DFT results

pristine surface of amorphous InGaZnO4, F atom (bonded to W, and to Zn of the surface) of intact adsorbed WF6, areal coverage of 0.86 per square nanometer by r2SCAN+rVV10 (remark: one small patch, and a learned potential made the glass; partly dissociated, with a bond stretched by over 18%; a bond of the surface opens) → bond distance R(F–W) 2.05 Å, F–Zn(surf) bond length 2.19 Å, Δz above the uppermost heavy atom of the adsorbate-free surface -0.5 Å
amorphous HfO2 with 6.7 OH groups/nm², F atom (bonded to W, and to Hf of the surface) of intact adsorbed WF6, areal coverage of 0.84 per square nanometer by r2SCAN+rVV10 (remark: one small patch, and a learned potential made the glass; partly dissociated, with a bond stretched by over 18%; a bond of the surface opens) → bond distance R(F–W) 2.18 Å, F–Hf(surf) bond length 2.13 Å, Δz above the uppermost heavy atom of the adsorbate-free surface -1.8 Å
W(110) (clean surface), F atom (in F5W; bonded to W, and to W of the surface; one of 4 alike) of the adsorbed product of the step WF6 → WF5* + F*, areal coverage of 0.88 per square nanometer by r2SCAN+rVV10 (remark: the product may have lower forms) → bond distance R(F–W) 1.98 Å, F–W(surf) bond length 2.20 Å, Δz above the uppermost heavy atom of the adsorbate-free surface 2.2 Å
RuAl(110) (clean surface), F atom (in F4W; bonded to W, and to Ru of the surface) of reacted WF6 (split into F4W (on Al and Ru) and 2 × F (on Al and Ru)), areal coverage of 1.00 per square nanometer by r2SCAN+rVV10 (remark: other products may be lower) → bond distance R(F–W) 1.93 Å, F–Ru(surf) bond length 2.32 Å, Δz above the uppermost heavy atom of the adsorbate-free surface 2.3 Å
α-cristobalite SiO2(101) surface with 4.9 single silanol groups per nm², F atom (in F4HW; bonded to W; accepting an H bond from O; one of 4 alike) of the adsorbed product of the step O-WF5* + Si2H6 → O-WHF4* + SiH2(SiH3)F (earlier: WF6 binds at O-H and loses F as HF), areal coverage of 0.61 per square nanometer by r2SCAN+rVV10 (remark: the product may have lower forms) → bond distance R(F–W) 1.90 Å, H···acceptor distance of the hydrogen bond accepted from O 2.07 Å, Δz above the uppermost heavy atom of the adsorbate-free surface 1.8 Å
Rh(111) (clean surface), F atom (bonded to W, and to Rh of the surface; one of 3 alike) of intact adsorbed WF6, areal coverage of 1.01 per square nanometer by r2SCAN+rVV10 → bond distance R(F–W) 2.04 Å, F–Rh(surf) bond length 2.17 Å, Δz above the uppermost heavy atom of the adsorbate-free surface 2.2 Å
Ru(0001), with a quarter layer of O in hcp hollows (2×2), F atom (bonded to W, and to Ru of the surface; one of 2 alike) of intact adsorbed WF6, coverage 0.99 per nm² by r2SCAN+rVV10 (remark: partly dissociated, with a bond stretched by over 18%; a bond of the surface opens) → bond distance R(F–W) 2.19 Å, F–Ru(surf) bond length 2.03 Å, Δz above the uppermost heavy atom of the adsorbate-free surface 0.8 Å
F/a-Al2O3 at 7.2 F atoms nm⁻², F atom (bonded to W, and to Al of the surface; one of 3 alike) of intact adsorbed WF6, areal coverage of 0.90 per square nanometer by r2SCAN+rVV10 (remark: one small patch, and a learned potential made the glass; the surface is metastable, as it has a lower form; a bond of the surface opens) → bond distance R(F–W) 2.01 Å, F–Al(surf) bond length 2.00 Å, Δz above the uppermost heavy atom of the adsorbate-free surface -1.5 Å
β-Si3N4(0001) surface with 6.0 NH2 and 6.0 NH groups per nm², F atom (in F4H2NW; bonded to W) of the adsorbed product of the step N-WF5* + NH3 → N-WF4(NH2)* + HF (earlier: WF6 binds at N-H and loses F as HF), areal coverage of 0.67 per square nanometer by r2SCAN+rVV10 (remark: the product may have lower forms) → bond distance R(F–W) 1.94 Å, Δz above the uppermost heavy atom of the adsorbate-free surface 3.3 Å